At the HISS level, a vacancy–H defect pair (V<sub>O</sub>–H<sub>i</sub>) in monoclinic hafnium dioxide (P2<sub>1</sub>/c, #14) (on the O site with 3 Hf neighbours at a mean 2.08 Å, net spin 1 μB at charge 0 and 0 μB at charge -1, in a metastable form at charge -1) (remark: one charge is never the lowest (negative U)) shows a mass-weighted structural difference ΔQ = (Σ m<sub>i</sub> ΔR_i²)^½ between charge states 0 and -1 of 4.93 amu^½ Å and a largest single-atom relaxation between charge states 0 and -1 of 1.59 angstrom.

According to DLPNO-CCSD(T)/CBS//B3LYP-D4 plus ωB97M-V/SMD solvation with no outer waters and a literature proton hydration energy, the solution-phase equilibrium [Hg(CH<sub>3</sub>N<sub>5</sub>)(OH)(H<sub>2</sub>O)<sub>2</sub>]⁺ ⇄ [Hg(CH<sub>2</sub>N<sub>5</sub>)(OH)(H<sub>2</sub>O)] + H⁺ + H<sub>2</sub>O (solvent: water) (ligand, in any protonation state: 5-aminotetrazolate) (remark: the same calculation in ωB97M-V/SMD missed its lab check; the method's mean absolute error on like measurements is 4.4 log units) has an acid dissociation exponent at 25 °C of -1.2.

According to optB88-vdW on rev-vdW-DF2 geometries, an ordered monolayer of the sulfonic acid C18H38O3S (R-SO3H → RSO3* + ½ H2, R = octadecyl) on clean platinum (111) surface (5 molecules per nm², 1 per cell) (remark: not checked against measurements; includes a rearrangement of the surface) has a SAM formation energy per molecule vs the unfunctionalized surface and gas-phase precursor (negative if exothermic) of -2.57 eV.

At the r2SCAN level, an O atom (bonded to 1 In, 1 Ga and 2 Zn; 2.51 Å from the defect) at interstitial H (charge -1; as H on metal; nearest metals Zn at 1.7 Å, In at 2.0 Å, Ga at 3.0 Å, In at 3.3 Å and Zn at 3.4 Å) in a-InGaZnO (In:Ga:Zn = 3:2:1) (remark: not checked against measurements; a learned potential made the glass; usually not the lowest form at this charge; includes a lasting rearrangement of the glass; without the cell's charged background, about 0.2 eV higher per unit of positive charge; with the core hole its sign may differ) shows an initial-state O 1s core-level binding energy shift relative to the O average in the defect-free film of -0.01 eV and an O 1s BE shift (initial state only, same atom, defective minus pristine) of -0.35 eV.

At the HISS level, a Si vacancy near the interface of nitrided SiO2 on Si(110) (2.7 Å into the Si from interface 1, at a site bonded to 4 Si) (remark: one site in one model; shallow levels aren't counted; a nearby site is lower; a lower state of another sort isn't counted; the defect moves or rebonds away from this site; includes a wider rearrangement of the stack; its rebonding leaves an atom further out short of a bond) shows a stable defect charge at E<sub>F</sub> − E<sub>V</sub> = 0, with E<sub>V</sub> that of Si of 1 e and a most stable charge state for a Fermi level at the Si conduction-band edge of 0.00 e.

At the RPBE on r²SCAN geometries level, Si_Hf in a-Hf<sub>41</sub>Si<sub>11</sub>N<sub>48</sub> (mean over sites) (remark: not checked against measurements; a learned potential made the glass) shows a substitutional energy with respect to bulk silicon and bulk hafnium of 2.46 eV.

According to harmonic transition-state theory on optB88-vdW//rev-vdW-DF2, the surface reaction MoF<sub>5</sub>(ads) + Al(ads) → MoF<sub>4</sub>(ads) + AlF(ads) on Mo(110) bearing 14.3 preadsorbed Al per nm² (1.12 nm² cell) (remark: the same calculation in rev-vdW-DF2 missed its lab check on clean surfaces' barriers; an adsorbed state may be short-lived; it may split as it lands; may be too fast, as any rise to the separated fragments isn't counted) has a log10 of the forward rate constant in s⁻¹ at 200 °C, per site at unit coverages of 7.6, a log10 of the forward rate constant in s⁻¹ at 300 °C, per site at unit coverages of 8.6 and a log10 of the forward rate constant in s⁻¹ at 400 °C, per site at unit coverages of 9.3.

According to LC-ωPBE-D3(BJ)/SMD//B3LYP-D4, H<sub>2</sub>O<sub>2</sub>/F⁻ oxidation of the Si-Si bond in the silicon cluster model SiH(SiH<sub>3</sub>)F-SiH<sub>3</sub>, in water (3 further explicit waters, etchant at 1 mol/L, its parts already together, multistep oxidation) (remark: this method missed its lab check; the change with temperature is unreliable) has a base-10 logarithm of the per-bond Eyring rate in s⁻¹ at 80 °C and a pre-associated etchant concentration of 1 mol L⁻¹ of 1.5.

According to rev-vdW-DF2, the band of the umbrella of CH3 bonded to N (2 modes per cell) at the reacting site before the step (O)2Hf(NEtMe)2* + H2O → (O)2Hf(NEtMe)(OH)* + HNEtMe (earlier: Hf(NEtMe)4 binds at O-H and loses NEtMe as HNEtMe, then the grafted group loses NEtMe as HNEtMe to another O-H) on a-SiO<sub>2</sub> with 4.1 surface OH sites per nm² (1.5 nm² cell) (remark: not checked against measurements; one small patch, and a learned potential made the glass) has an IR intensity per cell with the field normal to the surface of 1.0 km/mol.

At the rev-vdW-DF2 level, an antiparallel bilayer of Bi2Te3 sliding from AbCaB CbAcB to AbCaB AcBaC stacking (sites lettered from the bottom, anions in capitals) (remark: not checked against measurements; sensitive to the choice of valence shells) shows an E<sub>DW</sub> (shear wall, FK model) of 0.894 eV/nm, a line energy of a tensile domain wall in the Frenkel-Kontorova model of 1.476 eV/nm and a FK-model width of a tensile domain boundary of 5.07 nm.

At the HSE06+D3(BJ) level, an O vacancy near the interface of an amorphous SiO<sub>2</sub> layer on a MoS<sub>2</sub> monolayer (6.1 Å into the amorphous SiO2 from interface 1, at a site bonded to 2 Si) (remark: one site in one model; this method missed its lab check) shows an effective Hubbard correlation energy U of the defect at charge +1 of -0.55 eV.

At the r2SCAN level, a Mn–vacancy defect pair (Mn<sub>Ga</sub>–V<sub>N</sub>) in wurtzite gallium(III) nitride (P6<sub>3</sub>mc, #186) (in its lowest form at each charge) (remark: not checked against measurements) shows a transition level ε(-1/0) measured from the VBM of 2.32 eV, a dε(0/-1)/dP, referenced to the VBM of -9 meV/GPa and a pressure coefficient of E<sub>C</sub> − ε(0/-1) of 45 meV/GPa.